{"formula": "orthorhombic ScMn₂BC", "sg": "Cmcm", "xc": "DFT-r2SCAN", "band centre from the Fermi level (filled shells, C 2p) [eV]": -3.54}